Q: What does DFT (PBEsol) give for cubic Ca3GeO5 (space group P-43m, No. 215) (-1.5% isotropic strain within the (001) plane)?
A: The E(ε) − E(0) is 1.976 meV per atom and the mean in-plane stress (negative in compression) is -1.394 GPa.

Task: estimate the GFN1-xTB (tight binding) result for VPd7 (space group I4/mmm) (+3% biaxial strain in the (110) plane, other dimensions held).
Answer: E(ε) − E(0) 26.37 meV per atom and mean in-plane stress (negative in compression) 8.111 GPa

Q: What does PET-OMAD-S (machine-learned potential) give for orthorhombic Lu3AlO6 (space group Cmc21, No. 36) (+1.2% isotropic strain within the (100) plane)?
A: The E(ε) − E(0) is 2.072 meV per atom and the mean in-plane stress (negative in compression) is 2.241 GPa.

Task: estimate the SevenNet-0 (machine-learned potential) result for cubic Rb3TaTe4 (space group I-43m, No. 217) (+1.2% isotropic strain within the (001) plane).
Answer: E(ε) − E(0) 0.735 meV per atom and mean in-plane stress (negative in compression) 0.216 GPa

Q: What does MEAM (force field) give for trigonal Pt2Al3 (space group P-3m1, No. 164) ([0001]–[1-100] shear strain: +1.5%)?
A: The E(ε) − E(0) is 0.045 meV per atom and the shear stress is 0.067 GPa.

Q: What does SevenNet-0 (machine-learned potential) give for an ultrathin sheet of ordered SnSe0.5Te0.5 (ε_biax = +2% in plane)?
A: The E(ε) − E(0) is 4.614 meV per atom and the mean normal membrane stress (tension positive) is 0.692 N/m.

Task: estimate the DFT-LDA result for trigonal Cd2ZnS2Te (space group P3m1, No. 156) (+1.5% strain applied along the [1-100] axis).
Answer: E(ε) − E(0) 0.745 meV per atom and uniaxial stress (tension positive) 0.755 GPa

Q: What does MACE-MPA-0 (machine-learned potential) give for orthorhombic Cu2CoI4 (space group Fmm2, No. 42) (+2.25% (001) biaxial strain, out-of-plane dimension fixed)?
A: The E(ε) − E(0) is 3.622 meV per atom and the mean in-plane stress (negative in compression) is 0.778 GPa.

Task: estimate the HSE06 hybrid DFT result for orthorhombic CdHg4SeTe4 (space group Imm2, No. 44) (-2% isotropic strain within the (001) plane).
Answer: E(ε) − E(0) 3.789 meV per atom and mean in-plane stress (negative in compression) -0.906 GPa

Q: What does PET-OMat-S (machine-learned potential) give for Ga5PAs4 (space group Imm2) (+1.5% biaxial strain in the (001) plane)?
A: The E(ε) − E(0) is 3.299 meV per atom and the mean in-plane stress (negative in compression) is 1.489 GPa.

Task: estimate the PET-OMAD-S (machine-learned potential) result for cubic Au (space group Fm-3m, No. 225) (-0.75% isotropic strain within the (111) plane).
Answer: E(ε) − E(0) 0.720 meV per atom and mean in-plane stress (negative in compression) -0.948 GPa

Q: What does PET-OMat-S (machine-learned potential) give for triclinic Pd2Au8InSn (space group P-1, No. 2) (-2.25% isotropic strain within the (001) plane)?
A: The E(ε) − E(0) is 4.414 meV per atom and the mean in-plane stress (negative in compression) is -1.545 GPa.

Task: estimate the MACE-MPA-0 (machine-learned potential) result for monoclinic Ti3NbAl8 (space group Cm, No. 8) (+2% strain applied along the [010] axis).
Answer: E(ε) − E(0) 2.291 meV per atom and uniaxial stress (tension positive) 2.318 GPa

Q: What does DFT (PBEsol) give for trigonal NaAgCdSeS (space group P3m1, No. 156) (+3% strain applied along the [1-100] axis)?
A: The E(ε) − E(0) is 2.767 meV per atom and the uniaxial stress (tension positive) is 1.459 GPa.

Q: What does r2SCAN+D3(BJ) give for rhombohedral La2SnBr2 (space group R-3m, No. 166) (+2% isotropic strain within the (0001) plane)?
A: The E(ε) − E(0) is 5.828 meV per atom and the mean in-plane stress (negative in compression) is 1.289 GPa.

Task: estimate the DFT (PBEsol) result for orthorhombic SrZrO3 (space group Pnma, No. 62) (-1.2% strain applied along the [100] axis).
Answer: E(ε) − E(0) 1.293 meV per atom and uniaxial stress (tension positive) -2.521 GPa

Q: What does DFT (PBEsol) give for ilmenite-type LiNbO3 (space group R-3, No. 148) ([1-100]–[0001] shear strain: +1.8%)?
A: The E(ε) − E(0) is 0.240 meV per atom and the shear stress is 0.372 GPa.

Q: What does DFT (PBEsol) give for cubic Ba2MgUO6 (space group Fm-3m, No. 225) (+1% isotropic strain within the (111) plane)?
A: The E(ε) − E(0) is 2.078 meV per atom and the mean in-plane stress (negative in compression) is 2.151 GPa.

Task: estimate the SevenNet-l3i5 (machine-learned potential) result for rhombohedral SrBiFeNbO6 (space group R3, No. 146) (-2.25% isotropic strain within the (0001) plane).
Answer: E(ε) − E(0) 9.076 meV per atom and mean in-plane stress (negative in compression) -4.684 GPa

Q: What does r2SCAN+D3(BJ) give for orthorhombic In2B3N4As (space group Imm2, No. 44) (+4.5% (001) biaxial strain, out-of-plane dimension fixed)?
A: The E(ε) − E(0) is 46.05 meV per atom and the mean in-plane stress (negative in compression) is 13.41 GPa.

Q: What does PET-OMAD-S (machine-learned potential) give for InAl3As2P2 (space group P3m1) (-0.5% uniaxial strain along [11-20])?
A: The E(ε) − E(0) is 0.183 meV per atom and the uniaxial stress (tension positive) is -0.494 GPa.

Task: estimate the MACE-MPA-0+D3(BJ) (machine-learned potential) result for trigonal Hf2Zr2S7Se (space group P3m1, No. 156) (+2% strain applied along the [0001] axis).
Answer: E(ε) − E(0) 1.101 meV per atom and uniaxial stress (tension positive) 0.736 GPa

Q: What does DFT (PBEsol) give for CdHg3Te4 (space group I-42m) (-1% biaxial strain in the (100) plane)?
A: The E(ε) − E(0) is 0.802 meV per atom and the mean in-plane stress (negative in compression) is -0.388 GPa.

Task: estimate the MACE-MPA-0 (machine-learned potential) result for tetragonal spinel ZnV2O4 (+3% (100) biaxial strain, out-of-plane dimension fixed).
Answer: E(ε) − E(0) 20.38 meV per atom and mean in-plane stress (negative in compression) 9.100 GPa

Task: estimate the rSCAN result for orthorhombic BaSrZr2O6 (space group Imm2, No. 44) (+1% strain applied along the [100] axis).
Answer: E(ε) − E(0) 0.947 meV per atom and uniaxial stress (tension positive) 2.316 GPa

Q: What does DFT-LDA give for zinc-blende GaSb (space group F-43m, No. 216) (-2.4% isotropic strain within the (001) plane)?
A: The E(ε) − E(0) is 9.539 meV per atom and the mean in-plane stress (negative in compression) is -2.354 GPa.

Task: estimate the MACE-MPA-0 (machine-learned potential) result for fcc Ag (-0.75% isotropic strain within the (111) plane).
Answer: E(ε) − E(0) 0.979 meV per atom and mean in-plane stress (negative in compression) -1.188 GPa

Task: estimate the PET-OMAD-S (machine-learned potential) result for cubic Nb3Ru (space group Pm-3n, No. 223) (under uniaxial strain of +1% in the [111] direction, other dimensions fixed).
Answer: E(ε) − E(0) 1.380 meV per atom and uniaxial stress (tension positive) 2.628 GPa

Task: estimate the DFT (PBEsol) result for HgInAsSe (space group R3m) (+3.38% shear strain between [1-100] and [11-20]).
Answer: E(ε) − E(0) 2.297 meV per atom and shear stress 0.772 GPa

Q: What does MACE-MPA-0 (machine-learned potential) give for orthorhombic Nb2O5 (space group Pmma, No. 51) (+1% isotropic strain within the (001) plane)?
A: The E(ε) − E(0) is 3.043 meV per atom and the mean in-plane stress (negative in compression) is 3.653 GPa.

Task: estimate the MACE-MPA-0 (machine-learned potential) result for monoclinic CrRu2Ir6 (space group C2/m, No. 12) (+1.6% (001) biaxial strain, out-of-plane dimension fixed).
Answer: E(ε) − E(0) 19.09 meV per atom and mean in-plane stress (negative in compression) 12.83 GPa

Q: What does BEEF-vdW give for tetragonal Sr3Ga2Cu2O5Se2 (space group I4/mmm, No. 139) (-0.5% strain applied along the [100] axis)?
A: The E(ε) − E(0) is 0.087 meV per atom and the uniaxial stress (tension positive) is -0.349 GPa.